{"compound": "W3MoSe7Te", "space_group": "Cm, no. 8", "method": "rVV10", "lattice constant a [Å]": 27.36, "lattice constant b [Å]": 3.384, "lattice constant c [Å]": 5.852}
{"compound": "columbite titanium dioxide", "lab value": "TiO2 (phase not stated): formation enthalpy = -224.6 kcal/mol", "method": "DFT (PBE)", "remark": "doubtful: it includes the strain energy of another functional's geometry", "energy of formation [eV/atom]": -3.00}
{"compound": "cubic Laves phase YIr2", "system": "neutral Ir antisite on the Y site, 24-atom host supercell, Ir-rich regime", "method": "DFT (PBEsol)", "defect formation energy [eV]": 1.45}
{"compound": "Hf2GeSi3", "space_group": "C2", "method": "r2SCAN meta-GGA", "density of states within about 0.4 eV of the Fermi level [states/eV per atom]": 0.285}
{"compound": "aluminum tantalate", "space_group": "Pbcn, no. 60", "system": "W substitutional on Ta, 1-in-8 replacement", "method": "PBE+rVV10L", "net spin moment of the cell [μB]": 1.002, "largest spin moment on one atom [μB]": 0.716}
{"compound": "W3Ge2Si4", "space_group": "Fmm2", "system": "(010) surface, 13.8 Å film", "method": "DFT (PBEsol)", "mean distance to the nearest neighbour [Å]": 2.554, "distance between the film's outermost nuclei [Å]": 11.88, "shortest distance between two atoms [Å]": 2.473}
{"compound": "Ge2Sb2S5", "space_group": "P-3m1", "system": "sheet, 2 layers", "method": "rev-vdW-DF2", "electron affinity [eV]": 5.10}
{"compound": "thortveitite-type magnesium pyroarsenate(110) slab", "space_group": "C2/m, no. 12", "system": "thickness t = 5.1 Å", "method": "HSE06@PBE", "electron affinity [eV]": 3.69}
{"compound": "TiMo2Si6", "space_group": "C222", "system": "(001) surface, 6.5 Å film", "method": "r2SCAN meta-GGA", "surface energy [J/m2]": 2.19}
{"compound": "Na3Sn(100) slab", "space_group": "I4/mmm, no. 139", "system": "thickness t = 9.6 Å", "method": "PET-OMAD-S (machine-learned potential)", "surface energy [J/m2]": 0.35}
{"compound": "NaBi", "space_group": "P4/mmm", "system": "(110) surface, 19.2 Å film", "method": "DFT (PBEsol)", "remark": "doubtful", "surface energy [J/m2]": 0.36}
{"compound": "Na3Cl2Br", "space_group": "P-6m2, no. 187", "method": "MACE-MPA-0 (machine-learned potential)", "bulk modulus [GPa]": 20}
{"compound": "HfTiCl8", "space_group": "P2, no. 3", "system": "Nb substitutional on Ti, 1-in-4 replacement", "method": "PBE+D3(BJ)", "net spin moment of the cell [μB]": 1, "largest spin moment on one atom [μB]": 0.489}
{"compound": "K2CuAs", "space_group": "Cmcm", "system": "neutral As vacancy, 32-atom cell", "method": "PW91", "remark": "doubtful: the moment doesn't fit the electron count, so bands are partly filled on this k-mesh", "net spin moment of the cell [μB]": 0.816, "largest spin moment on one atom [μB]": 0.081}
{"compound": "LiAgBiNbO6", "space_group": "R3, no. 146", "method": "DFT (PBEsol)", "remark": "doubtful: the cell and its end members may not have kept one structure", "energy of mixing from Li2BiNbO6 and Ag2BiNbO6 in the R3 structure [meV/atom]": 16.45}
{"compound": "GaAlAs2", "space_group": "Pmc21", "system": "neutral Al vacancy, 32-atom cell", "method": "DFT (PBE)", "mean outward shift of the defect site's first shell of neighbours [Å]": -0.238, "largest shift of a host atom [Å]": 0.259}
{"compound": "InGa2Al3N6", "space_group": "P1, no. 1", "system": "neutral N vacancy defect (site 1 of 6), 24-atom cell, chemical potentials of the pure elements", "method": "PET-OMat-S (machine-learned potential)", "defect formation energy [eV]": 3.16}
{"compound": "theta-alumina(001) slab", "system": "thickness t = 11.0 Å", "lab value": "Al2O3 (phase not stated): electron affinity = 1.35 eV", "method": "DFT (PBE)", "electron affinity [eV]": 3.82}
{"compound": "Li2GeWO6(11-20) slab", "space_group": "R-3, no. 148", "system": "thickness t = 10.1 Å", "method": "HSE06@PBE", "ionization energy [eV]": 7.91}
{"compound": "wurtzite GaN", "space_group": "P63mc", "system": "neutral Ga vacancy, 36-atom cell", "method": "rSCAN", "net spin moment of the cell [μB]": 3, "largest spin moment on one atom [μB]": 0.271}
{"compound": "TaWMo2", "space_group": "Fm-3m", "system": "(110) surface, 9.0 Å film", "method": "r2SCAN+SOC", "work function [eV]": 4.65}
{"compound": "SiSn(100) slab", "space_group": "Ama2, no. 40", "system": "hydrogen-terminated film, 6.3 Å thick", "method": "PET-OMat-S (machine-learned potential)", "surface energy relative to the bulk and H2 molecules [J/m²]": 0.087}
{"compound": "Ga3AsSb2(100) slab", "space_group": "Imm2, no. 44", "system": "thickness t = 4.2 Å", "method": "DFT (PBEsol)", "mean distance to the nearest neighbour [Å]": 2.490, "distance between the film's outermost nuclei [Å]": 2.826, "shortest distance between two atoms [Å]": 2.418}
{"compound": "MoPb2", "space_group": "P3_112, no. 151", "system": "In substitutional on Pb, 1-in-18 replacement", "method": "DFT (PBEsol)", "substitution energy [eV]": -0.73}
{"compound": "SrPbHfRuO6", "space_group": "Pmmm, no. 47", "method": "DFT (PBE)", "mean distance from Pb to its 12 nearest neighbours [Å]": 2.880}
{"compound": "NbTi3O8", "space_group": "C2/m, no. 12", "method": "DFT (PBE)", "remark": "doubtful", "density of states within about 0.4 eV of the Fermi level [states/eV per atom]": 0.355}
{"compound": "Al2SbAs", "space_group": "P-4m2, no. 115", "method": "DFT (PBE)", "calculated band gap [eV]": 0.70}
{"compound": "rh-indium oxide", "system": "neutral In vacancy defect, 30-atom host supercell", "method": "DFT-LDA", "net spin moment of the cell [μB]": 3, "largest spin moment on one atom [μB]": 0.554}
{"compound": "Bi3Sb5S6Se6", "system": "two-dimensional crystal", "method": "r2SCAN+rVV10", "remark": "doubtful", "ionization energy [eV]": 5.53}
{"compound": "1T-SnSe2", "space_group": "P-3m1", "lab value": "band gap = 1.0 eV", "method": "HSE06 hybrid DFT", "calculated band gap [eV]": 1.31}
{"compound": "NiTeSe", "space_group": "P3m1", "method": "r2SCAN meta-GGA", "calculated band gap [eV]": 0.00}
{"compound": "FeB-type LaSi", "space_group": "Pnma", "system": "(010) surface, 8.0 Å film", "lab value": "bulk LaSi (Pnma): band gap = 0 eV (metallic, no gap)", "method": "DFT (PBE)", "calculated band gap [eV]": 0.00}